First-principles data

* the gas-phase ligand exchange SiCl4 + Al(C2H5)3 → SiCl3CH2CH3 + Al(C2H5)2Cl: ωB97M-V//ωB97X-D3(BJ) κ$_{Eck}$ at 100 °C for the highest-lying TS 1, κ$_{Eck}$ at 200 °C for the highest-lying TS 1, κ$_{Eck}$ at 300 °C for the highest-lying TS 1, κ$_{Eck}$ at 400 °C for the highest-lying TS 1
* rearranged, initially bare monoclinic HfO$_{2}$(001) surface at an adsorbed HF coverage of 17.1 nm⁻², reaction HF(g) → HF(surface, split or whole), 1.05 nm² cell: r2SCAN+rVV10 (remark: not checked against measurements; a rebuilt layer, which a real surface needn't reach) average reaction energy from zero to this coverage -1.55 eV, interval-averaged reaction energy (coverage from 11.4/nm² to the current coverage) -0.96 eV
* zinc-blende InP (space group F-43m), W on In's site, charge +1, 2 unpaired electrons, no free-carrier scattering, 1e20 defects/cm³: HSE06 (partly with r2SCAN force constants) + T-matrix and Boltzmann transport (remark: the same calculation in r2SCAN missed its lab check on dopants that give free carriers; the defect's scattering is probably a little low; leaves out scattering by the defect's spin or reorientation) drop in κ$_{lat}$ at room temperature 47 %, extra thermal resistivity at room temperature 12 m K/kW
* one Ta atom on free-standing monolayer 1H-WS2 with two neighbouring S vacancies in the upper face, where it lands from above: r2SCAN+rVV10 (remark: this method missed its lab check) z coordinate relative to the sheet's mid-plane 1.88 Å
* c-boron nitride, P substitutional on B ($\mathrm{P_{B}}$), charge +2: DFT-r2SCAN P self-force constant (same in all directions) 56.7 eV/Å²
* one Co atom on free-standing monolayer 1H-WS2 with one S vacancy in the upper face: rev-vdW-DF2 on r2SCAN+rVV10 geometries (remark: the same calculation in r2SCAN+rVV10 missed its lab check) E$_{b}$ at the lowest-energy site, relative to the free atom (positive = bound) 3.88 eV, transition-state energy for penetration relative to the free atom -0.08 eV, lowest-energy-site energy with respect to an adatom on the pristine monolayer -1.37 eV, ΔE$_{TS}$ for passing through the sheet (ref. adatom on pristine sheet) 2.43 eV
* CH$_{3}$NC(CH$_{2}$)N(ads) on RuAl(100) with Al termination: rev-vdW-DF2 net adsorbate charge (Bader partitioning of the electron density) -2.38 e, ΔΦ upon adsorption (1 adsorbate per 1.07 nm²) 0.16 eV, ω$_{max}$ of the adsorbate (harmonic) 3091 1/cm
* third transition state in the aqueous cleavage of the Si-Ge bond of SiH(SiH3)2-GeH3 (a cluster model of SiGe) by F⁻, 3 further explicit waters, etchant at 1 mol/L, associative path; at this point: Si-O forms and H transfer: B3LYP-D4/C-PCM internuclear distance of the scissile Si–Ge bond to the leaving group 4.204 Å, magnitude of the imaginary vibrational frequency 1306 1/cm, incipient Si–O bond length 1.949 Å, angle θ between the incipient bond and the bond to the leaving group (LG) 44 degrees